PBEsol gives B5SbAs4 (R3m, No. 160) a unit-cell edge length a of 3.447 angstrom and a unit-cell edge length c of 42.25 angstrom.